{"compound": "orthorhombic Ca2Ge2PtSi", "space_group": "Fmmm", "method": "r²SCAN", "Vzz at the Pt nucleus [×10²¹ V/m²]": 35.5, "EFG asymmetry (Pt)": 0.05, "EFG asymmetry (Ge)": 0.61}
{"compound": "Hf2Pt", "space_group": "I4/mmm", "method": "r²SCAN", "Vzz at the Hf nucleus [×10²¹ V/m²]": 10.6, "modulus of the hafnium nuclear quadrupole coupling e²Qq/h [MHz]": 864, "Hf NQR frequency ν_NQR (highest line) [MHz]": 185, "Vzz at the Pt nucleus [×10²¹ V/m²]": -19.7, "EFG asymmetry (Pt)": 0.00}
{"compound": "monoclinic AuBa3In3", "space_group": "C2/m", "method": "r²SCAN", "Vzz at the Au nucleus [×10²¹ V/m²]": -25.5, "EFG asymmetry (Au)": 0.46, "modulus of the gold nuclear quadrupole coupling e²Qq/h [MHz]": 338, "Au NQR frequency ν_NQR (highest line) [MHz]": 175}
{"compound": "orthorhombic IrPd", "space_group": "Pmmn", "method": "r²SCAN", "Vzz at the Ir nucleus [×10²¹ V/m²]": 4.40, "EFG asymmetry (Ir)": 0.34, "modulus of the iridium nuclear quadrupole coupling e²Qq/h [MHz]": 86.8, "Ir NQR frequency ν_NQR (highest line) [MHz]": 44.3}
{"compound": "tetragonal CuNbPt2", "space_group": "P4/mmm", "method": "r²SCAN", "Vzz at the Nb nucleus [×10²¹ V/m²]": -1.07, "modulus of the niobium nuclear quadrupole coupling e²Qq/h [MHz]": 8.31, "Nb NQR frequency ν_NQR (highest line) [MHz]": 1.39, "Vzz at the Pt nucleus [×10²¹ V/m²]": 4.61, "EFG asymmetry (Pt)": 0.00}
{"compound": "tetragonal AuMg5Pt4", "space_group": "P4/mmm", "method": "r²SCAN", "Vzz at the Au nucleus [×10²¹ V/m²]": 10.1, "EFG asymmetry (Au)": 0.00, "modulus of the gold nuclear quadrupole coupling e²Qq/h [MHz]": 133, "Au NQR frequency ν_NQR (highest line) [MHz]": 66.5}
{"compound": "orthorhombic HgNa2S2", "space_group": "Pbca", "method": "r²SCAN", "Vzz at the Hg nucleus [×10²¹ V/m²]": -74.4, "EFG asymmetry (Hg)": 0.01, "modulus of the mercury nuclear quadrupole coupling e²Qq/h [MHz]": 696, "Hg NQR frequency ν_NQR (highest line) [MHz]": 348}
{"compound": "rhombohedral Co9MgY2", "space_group": "R3m", "method": "r²SCAN", "Vzz at the Mg nucleus [×10²¹ V/m²]": 0.15, "EFG asymmetry (Mg)": 0.99, "modulus of the magnesium nuclear quadrupole coupling e²Qq/h [MHz]": 0.698, "Mg NQR frequency ν_NQR (highest line) [MHz]": 0.185}
{"compound": "Ba2Sr6RhIr", "space_group": "Fm-3m", "method": "r²SCAN", "Vzz at the Ir nucleus [×10²¹ V/m²]": 0.00}
{"compound": "La5InGa2", "space_group": "I4/mcm", "method": "r²SCAN", "Vzz at the In nucleus [×10²¹ V/m²]": 1.60, "EFG asymmetry (In)": 0.00, "modulus of the indium nuclear quadrupole coupling e²Qq/h [MHz]": 29.9, "In NQR frequency ν_NQR (highest line) [MHz]": 4.99, "Vzz at the Ga nucleus [×10²¹ V/m²]": 2.97, "EFG asymmetry (Ga)": 0.08}
{"compound": "tetragonal MgPt2Sc2", "space_group": "P4/mbm", "method": "r²SCAN", "Vzz at the Pt nucleus [×10²¹ V/m²]": 12.9, "EFG asymmetry (Pt)": 0.31}
{"compound": "trigonal Au6PtZn10", "space_group": "P-31m", "method": "r²SCAN", "Vzz at the Pt nucleus [×10²¹ V/m²]": -2.54, "EFG asymmetry (Pt)": 0.00, "Vzz at the Au nucleus [×10²¹ V/m²]": -11.7, "EFG asymmetry (Au)": 0.38, "modulus of the gold nuclear quadrupole coupling e²Qq/h [MHz]": 155, "Au NQR frequency ν_NQR (highest line) [MHz]": 79.2}
{"compound": "orthorhombic Au2S2Sc7", "space_group": "Imm2", "method": "r²SCAN", "Vzz at the Au nucleus [×10²¹ V/m²]": 24.3, "EFG asymmetry (Au)": 0.79, "modulus of the gold nuclear quadrupole coupling e²Qq/h [MHz]": 321, "Au NQR frequency ν_NQR (highest line) [MHz]": 177}
{"compound": "tetragonal AgCIrY2", "space_group": "P4/mmm", "method": "r²SCAN", "Vzz at the Ir nucleus [×10²¹ V/m²]": -63.4, "EFG asymmetry (Ir)": 0.00, "modulus of the iridium nuclear quadrupole coupling e²Qq/h [MHz]": 1252, "Ir NQR frequency ν_NQR (highest line) [MHz]": 626}
{"compound": "monoclinic Br2HgO2Ra2", "space_group": "C2/m", "method": "r2SCAN+rVV10", "Vzz at the Hg nucleus [×10²¹ V/m²]": -71.4, "EFG asymmetry (Hg)": 0.07, "modulus of the mercury nuclear quadrupole coupling e²Qq/h [MHz]": 669, "Hg NQR frequency ν_NQR (highest line) [MHz]": 335}
{"compound": "tetragonal Au2Dy2In", "space_group": "P4/mbm", "method": "r²SCAN", "Vzz at the Au nucleus [×10²¹ V/m²]": 20.2, "EFG asymmetry (Au)": 0.62, "modulus of the gold nuclear quadrupole coupling e²Qq/h [MHz]": 267, "Au NQR frequency ν_NQR (highest line) [MHz]": 142}
{"compound": "rhombohedral Cl6Hg2LiNa", "space_group": "R-3", "method": "r2SCAN+rVV10", "Vzz at the Hg nucleus [×10²¹ V/m²]": 51.8}
{"compound": "trigonal Al2Pt2Zn", "space_group": "P-3m1", "method": "r²SCAN", "Vzz at the Pt nucleus [×10²¹ V/m²]": -7.45, "EFG asymmetry (Pt)": 0.00}
{"compound": "rhombohedral Al3Au6Sr2", "space_group": "R-3c", "method": "r²SCAN", "Vzz at the Au nucleus [×10²¹ V/m²]": 22.1, "EFG asymmetry (Au)": 0.65}
{"compound": "SmIrSb", "space_group": "Pnma", "method": "r²SCAN", "Vzz at the Ir nucleus [×10²¹ V/m²]": 9.63, "EFG asymmetry (Ir)": 0.53, "modulus of the iridium nuclear quadrupole coupling e²Qq/h [MHz]": 190, "Ir NQR frequency ν_NQR (highest line) [MHz]": 99.3}
{"compound": "MnRhIr2", "space_group": "P4/mmm", "method": "r²SCAN", "Vzz at the Mn nucleus [×10²¹ V/m²]": 1.17, "Vzz at the Rh nucleus [×10²¹ V/m²]": -1.29}
{"compound": "tetragonal Pd6TaV", "space_group": "P4/mmm", "method": "r²SCAN", "Vzz at the Ta nucleus [×10²¹ V/m²]": -5.75, "EFG asymmetry (Ta)": 0.20, "modulus of the tantalum nuclear quadrupole coupling e²Qq/h [MHz]": 440, "Ta NQR frequency ν_NQR (highest line) [MHz]": 94.0, "Vzz at the V nucleus [×10²¹ V/m²]": 2.49, "EFG asymmetry (V)": 0.12}
{"compound": "tetragonal AlNbPt2", "space_group": "P4/mmm", "method": "r²SCAN", "Vzz at the Pt nucleus [×10²¹ V/m²]": 2.44, "EFG asymmetry (Pt)": 0.00, "Vzz at the Nb nucleus [×10²¹ V/m²]": -0.24, "modulus of the niobium nuclear quadrupole coupling e²Qq/h [MHz]": 1.88, "Nb NQR frequency ν_NQR (highest line) [MHz]": 0.314}
{"compound": "BiAuO3", "space_group": "Pnma", "method": "r2SCAN+rVV10", "Vzz at the Bi nucleus [×10²¹ V/m²]": -9.37, "EFG asymmetry (Bi)": 0.97, "Vzz at the Au nucleus [×10²¹ V/m²]": -18.1, "EFG asymmetry (Au)": 0.61}
{"compound": "MgPt6Al8", "space_group": "R-3", "method": "r²SCAN", "Vzz at the Pt nucleus [×10²¹ V/m²]": -7.73, "EFG asymmetry (Pt)": 0.11}
{"compound": "orthorhombic PtZr", "space_group": "Pnma", "method": "r²SCAN", "Vzz at the Pt nucleus [×10²¹ V/m²]": 28.8, "EFG asymmetry (Pt)": 0.12}
{"compound": "rhombohedral AuCNbTa", "space_group": "R3m", "method": "r²SCAN", "Vzz at the C nucleus [×10²¹ V/m²]": 0.15}
{"compound": "Y3RhPt2Zn3", "space_group": "P-62m", "method": "r²SCAN", "Vzz at the Pt nucleus [×10²¹ V/m²]": 23.0, "EFG asymmetry (Pt)": 0.00}
{"compound": "La5PtGa2", "space_group": "Pbam", "method": "r²SCAN", "Vzz at the Pt nucleus [×10²¹ V/m²]": 16.9, "EFG asymmetry (Pt)": 0.74}
{"compound": "cubic Pt4YZn", "space_group": "F-43m", "method": "r²SCAN", "Vzz at the Pt nucleus [×10²¹ V/m²]": -27.4, "EFG asymmetry (Pt)": 0.00}
{"compound": "tetragonal AgAuTa", "space_group": "P4/nmm", "method": "r²SCAN", "Vzz at the Au nucleus [×10²¹ V/m²]": -8.72, "EFG asymmetry (Au)": 0.00, "modulus of the gold nuclear quadrupole coupling e²Qq/h [MHz]": 115, "Au NQR frequency ν_NQR (highest line) [MHz]": 57.7}
{"compound": "orthorhombic AuLa3Ru", "space_group": "Pnma", "method": "r²SCAN", "Vzz at the Au nucleus [×10²¹ V/m²]": -22.5, "EFG asymmetry (Au)": 0.53}